Calculated properties

AlIn[Co(CN)6]2 at +1.2% strain
functional: PBE-D4
ρ_calc: 1.81 g/cm³
LCD: 3.60 Å